Calculated properties

Q: What does HSE06@PBE give for Au(Ca) in CaMgF4 (space group I41md) (substituted fraction x = 1/4)?
A: The calculated E_gap (HOMO-LUMO) is 2.608 eV, the total magnetic moment per cell is 1 Bohr magnetons and the largest local spin magnetic moment μ_spin is 0.647 Bohr magnetons.

Q: What does HSE03 give for CuH2AsO4 (space group Pna21)?
A: The calculated E_gap (HOMO-LUMO) is 1.552 eV.

Task: estimate the DFT-PBEsol result for Se substituting for As in chalcopyrite CdGeAs2 (space group I-42d) (1 in 16).
Answer: calculated E_gap (HOMO-LUMO) 0.000 eV

Q: What does DFT-PBE give for Fe(Ti) in rhombohedral barium titanium oxide (space group R3m) (substituted fraction x = 1/7)?
A: The calculated E_gap (HOMO-LUMO) is 0.000 eV.

Task: estimate the HSEsol result for Mn(Si) in ordered Ge0.875Si0.125 (space group P3m1) (substituted fraction x = 1/4) (remark: doubtful: the moment doesn't fit the electron count, so bands are partly filled on this k-mesh).
Answer: calculated E_gap (HOMO-LUMO) 0.000 eV, total magnetic moment per cell 4 Bohr magnetons and largest local spin magnetic moment μ_spin 3.953 Bohr magnetons

Q: What does DFT-PBE give for Te(Sb) in half-Heusler ZrCoSb (space group F-43m) (substituted fraction x = 1/8)?
A: The calculated E_gap (HOMO-LUMO) is 0.000 eV.

Q: What does DFT (LDA) give for Sn(Ga) in zinc-blende gallium antimonide (space group F-43m) (dopant: Sn, 25%)?
A: The calculated E_gap (HOMO-LUMO) is 0.000 eV.

Q: What does DFT-PBEsol give for I substituting for Se in PdSeS (space group P21/c) (1 in 8)?
A: The calculated E_gap (HOMO-LUMO) is 0.000 eV.

Task: estimate the DFT-PBE result for P(Se) (next to 3 Cd and 1 Hg) in Cd2Hg3Se2Te3 (space group Cm) (substituted fraction x = 1/6).
Answer: calculated E_gap (HOMO-LUMO) 0.000 eV

Q: What does DFT-PBEsol give for V(Rb)[0] in RbNbSe3 (space group Pm) (30-atom simulation cell)?
A: The calculated E_gap (HOMO-LUMO) is 0.000 eV.

Q: What does DFT-r2SCAN give for Ba(Sr) in α-strontium disilicide (dopant: Ba, 12.5%)?
A: The calculated E_gap (HOMO-LUMO) is 0.000 eV.

Task: estimate the DFT-PBE result for O substituting for N (site 1 of 4) in HfTi3AlN3 (space group P-3m1) (16.7% O).
Answer: calculated E_gap (HOMO-LUMO) 0.000 eV